Computed values

According to r2SCAN+rVV10, tetragonal P42/nmc ZrO2 with La and Nb substituting 6.25% and 6.25% of the cations, respectively (0% biaxial strain relative to the polar phase's (001) plane, lowest-energy orientation for this phase, one Zr28La2Nb2O64 SQS cell) has a mean Born effective charge of La of 4.29 e, a mean Born effective charge of Zr of 5.45 e, a mean Born effective charge of Nb of 6.06 e and a mean Born effective charge of O of -2.71 e.
At the r2SCAN+rVV10 level, ZrO2 in the tetragonal P42/nmc structure with La replacing 6.25% of the cations, charge-balanced by vacancies on 1.56% of the O sites (-2% biaxial strain relative to the polar phase's (001) plane, lowest-energy orientation for this phase, one Zr30La2O63 SQS cell) shows a mean Born effective charge of La of 4.29 e, a mean Born effective charge of Zr of 5.41 e and a mean Born effective charge of O of -2.71 e.
At the r2SCAN+rVV10 level, tetragonal P42/nmc ZrO2 with La and Ta substituting 6.25% and 6.25% of the cations, respectively (fully relaxed, single Zr28La2Ta2O64 SQS) shows a mean Born effective charge of La of 4.28 e, a mean Born effective charge of Zr of 5.45 e, a mean Born effective charge of Ta of 6.12 e and a mean Born effective charge of O of -2.71 e.
According to r2SCAN+rVV10, tetragonal (P42/nmc) Hf0.5Zr0.5O2 with La on 12.5% of the cation sites, Ge on 6.25% of the cation sites and compensating vacancies on 3.12% of the O sites (stress-free, one quasi-random Hf13Zr13La4Ge2O62 cell) (remark: the tetragonal cell is distorted, and is tetragonal only on average; the atoms moved further after the cell was relaxed, which leaves some stress) has a mean Born effective charge of La of 4.26 e, a mean Born effective charge of Hf of 5.23 e, a mean Born effective charge of Zr of 5.28 e, a mean Born effective charge of Ge of 3.91 e and a mean Born effective charge of O of -2.61 e.
At the r2SCAN+rVV10 level, polar orthorhombic HfO2 whose cation sites are 6.25% La and 6.25% Al, with 3.12% of the O sites vacant to compensate (fully relaxed, single Hf28La2Al2O62 SQS) (remark: the polar phase is strongly distorted) shows a mean Born effective charge of La of 4.22 e, a mean Born effective charge of Hf of 5.12 e, a mean Born effective charge of Al of 3.34 e and a mean Born effective charge of O of -2.56 e.
According to r2SCAN+rVV10, polar orthorhombic Hf0.5Zr0.5O2 whose cation sites are 6.25% La and 3.12% Ti, with 1.56% of the O sites vacant to compensate (fully relaxed, single Zr15Hf14La2TiO63 SQS) has a mean Born effective charge of La of 4.32 e, a mean Born effective charge of Hf of 5.22 e, a mean Born effective charge of Zr of 5.34 e, a mean Born effective charge of Ti of 5.16 e and a mean Born effective charge of O of -2.65 e.
According to r2SCAN+rVV10, tetragonal (P42/nmc) ZrO2 with La on 6.25% of the cation sites and V on 6.25% of the cation sites (stress-free, one quasi-random Zr28La2V2O64 cell) has a mean Born effective charge of La of 4.32 e, a mean Born effective charge of Zr of 5.46 e, a mean Born effective charge of V of 4.80 e and a mean Born effective charge of O of -2.68 e.
At the r2SCAN+rVV10 level, polar orthorhombic (Pca21) HfO2 with La on 3.12% of the cation sites, Sc on 3.12% of the cation sites and compensating vacancies on 1.56% of the O sites (stress-free, one quasi-random Hf30LaScO63 cell) shows a mean Born effective charge of La of 4.25 e, a mean Born effective charge of Hf of 5.18 e, a mean Born effective charge of Sc of 4.01 e and a mean Born effective charge of O of -2.60 e.
According to r2SCAN+rVV10, tetragonal P42/nmc Hf0.5Zr0.5O2 with La and W substituting 12.5% and 6.25% of the cations, respectively (fully relaxed, single Hf13Zr13La4W2O64 SQS) (remark: the tetragonal cell is distorted, and is tetragonal only on average) has a mean Born effective charge of La of 4.28 e, a mean Born effective charge of Hf of 5.32 e, a mean Born effective charge of Zr of 5.36 e, a mean Born effective charge of W of 7.04 e and a mean Born effective charge of O of -2.66 e.
According to r2SCAN+rVV10, polar o-ZrO2 with 6.25% of the cations replaced by La and 1.56% of the O sites left vacant as compensation (fully relaxed, single Zr30La2O63 SQS) has a mean Born effective charge of La of 4.31 e, a mean Born effective charge of Zr of 5.35 e and a mean Born effective charge of O of -2.68 e.
According to r2SCAN+rVV10, P42/nmc-phase HfO2 with 6.25% La and 6.25% Gd cation substitution, compensated by vacancies on 3.12% of the O sites (fully relaxed, single Hf28La2Gd2O62 SQS) (remark: the tetragonal cell is distorted, and is tetragonal only on average) has a mean Born effective charge of La of 4.24 e, a mean Born effective charge of Hf of 5.20 e, a mean Born effective charge of Gd of 4.03 e and a mean Born effective charge of O of -2.62 e.
According to r2SCAN+rVV10, polar o-Hf0.5Zr0.5O2 with 6.25% of the cations replaced by La and 1.56% of the O sites left vacant as compensation ((111)-oriented film at +3% biaxial strain, single Hf15Zr15La2O63 special quasirandom structure) has a mean Born effective charge of La of 4.26 e, a mean Born effective charge of Hf of 5.24 e, a mean Born effective charge of Zr of 5.28 e and a mean Born effective charge of O of -2.64 e.
According to r2SCAN+rVV10, monoclinic (P21/c) ZrO2 with La on 3.12% of cation sites and Cl on 1.56% of anion sites (fully relaxed, single Zr31LaO63Cl SQS) has a mean Born effective charge of La of 4.36 e, a mean Born effective charge of Zr of 5.30 e, a mean Born effective charge of O of -2.66 e and a mean Born effective charge of Cl of -1.21 e.
At the r2SCAN+rVV10 level, tetragonal (P42/nmc) ZrO2 with La on 12.5% of the cation sites, Ge on 6.25% of the cation sites and compensating vacancies on 3.12% of the O sites (stress-free, one quasi-random Zr26La4Ge2O62 cell) (remark: the tetragonal cell is distorted, and is tetragonal only on average) shows a mean Born effective charge of La of 4.23 e, a mean Born effective charge of Zr of 5.38 e, a mean Born effective charge of Ge of 3.87 e and a mean Born effective charge of O of -2.65 e.
According to r2SCAN+rVV10, monoclinic (P21/c) HfO2 with La on 6.25% of the cation sites, compensating vacancies on 1.56% of the O sites and uncompensated vacancies on 1.56% of the O sites (stress-free, one quasi-random Hf30La2O62 cell) has a mean Born effective charge of La of 3.99 e, a mean Born effective charge of Hf of 5.09 e and a mean Born effective charge of O of -2.59 e.
At the r2SCAN+rVV10 level, m-phase Hf0.5Zr0.5O2 (P21/c) containing lanthanum at 12.5% and niobium at 12.5% of all cations (fully relaxed, single Hf12Zr12La4Nb4O64 SQS) (remark: the monoclinic phase is strongly distorted) shows a mean Born effective charge of La of 4.31 e, a mean Born effective charge of Hf of 5.26 e, a mean Born effective charge of Zr of 5.30 e, a mean Born effective charge of Nb of 6.18 e and a mean Born effective charge of O of -2.63 e.